Simulation summary

Na2CrTi2S6 in C2/m, no. 12 by r²SCAN -> hole effective mass along b 0.75 mₑ, mh* at 15° from [101] 2.6 mₑ, mh* at 7° from [10−1] 11 mₑ